Computed values

Au2AlSn2 (Cmc21) | DFT-r2SCAN | mean Bader charge on gold atoms: -1.26 e | mean Bader charge on aluminum atoms: 1.72 e | mean Bader charge on tin atoms: 0.40 e